HSE06@PBE predicts that the (100) surface of BZrN2Cl in I-4m2 (5.9 Å film) has an electron affinity of 3.45 eV.

HSE06 hybrid DFT gives Sc on the Ta site (site 2 of 2) in TaIr in Pmma (1/12 substitution) a density of states within about 0.4 eV of the Fermi level of 0.508 states/eV per atom.

r²SCAN+D3(BJ)+SOC predicts that BaSr$_2$Te$_3$ in C2/c has a formation energy of -2.06 eV per atom.

PET-OMat-S (machine-learned potential) predicts that V$_2$In in I4/mmm has a volume of 16.3 Å³ per atom.